Calculated properties

interstitial H in amorphous InGaZnO4 (cooled at 270 K/ps), charge +1, as a hydroxyl whose O is bonded to Zn at 2.04 Å, Zn at 2.06 Å, In at 2.24 Å, with the next O 2.09 Å from H by r2SCAN (remark: a learned potential made the glass; this method's wavenumbers just missed their lab check) → O-H stretching mode frequency (harmonic) 3555 cm-1, d(O–H) 0.975 Å, net atomic charge of H from Bader analysis 0.59 e